Within B3PW91, SiGe (space group Pmna) (+4.5% shear strain between [100] and [010]) is found to have a calculated bandgap of 1.22 eV. As measured, Si0.5Ge0.5 (alloy, amorphous) has an optical gap of 1.43 eV (film, hydrogenated a-Si,Ge:H, about 50 at.% Ge, magnetron sputtered, Tauc plot).
Ni3Cu3Sn2 (space group Pm) (under uniaxial strain of -3% in the [100] direction) was studied in WC, where its density of electronic states g(E) within roughly 0.2 eV on either side of the Fermi level equals 0.491 states/eV per atom.
Mn2Fe2CoNi3 (space group P4mm) (+3% (001) biaxial strain, out-of-plane dimension fixed) was studied in PBEsol, where its total magnetic moment per atom equals 1.18 Bohr magnetons per atom.
Within AM05, SnGe2Se3 (space group P-3m1) (+1% equibiaxial strain in (0001)) is found to have a calculated bandgap of 0.00 eV.
Within AM05, ordered GaP0.2As0.8 (space group I-4m2) is found to have an effective mass of electrons of 0.05 m_0.
Within PBEsol, TiV2NbO8 (space group Cmm2) (-1% uniaxial strain along [001]) is found to have a unit-cell edge length a of 6.520 angstrom, a b-axis length of 6.577 angstrom, a lattice parameter c of 5.790 angstrom, a ρ of 4.958 g cm⁻³, an average nearest-neighbour interatomic distance of 1.911 angstrom and a d_min(Ti–first shell) of 1.927 angstrom.
CaZnMnO4 (space group I4mm) was studied in PBEsol, where its atomic volume equals 10.7 Å³ per atom.
RbLiTa2O6 (space group Pmm2) (under uniaxial strain of -1% in the [100] direction) was studied in PBEsol, where its total energy per atom referenced to zero strain equals 1.476 meV per atom and its σ (uniaxial, tension positive) equals -3.510 GPa.
Within PET-OMAD-S (machine-learned potential), TiWC (space group P3m1) (remark: without LO-TO splitting) is found to have a highest optical phonon frequency at Γ of 681 cm⁻¹.
CoNi3Cu8 (space group Pm-3m) (-3.6% biaxial strain in the (110) plane, other dimensions held) was studied in PBE, where its density of electronic states g(E) within roughly 0.4 eV on either side of the Fermi level equals 0.816 states/eV per atom, its near-EF spin polarization equals -27.37 %, its largest single-site spin moment (m_max) equals 1.442 μB and its mean in-plane stress (negative in compression) equals -10.12 GPa.
α-Sn (space group Fd-3m) was studied in PBE, where its bulk modulus equals 37 GPa. As measured, it has a bulk modulus of 42.5 GPa (semiconducting form).
cubic SnTe (P = 1 GPa) was studied in PBE0 (remark: doubtful: the run may have ended in a false, metastable or unconverged electronic or spin state), where its calculated bandgap equals 0.60 eV. Measurements on SnTe (Fm-3m) at ambient pressure find a band gap of 0.18 eV.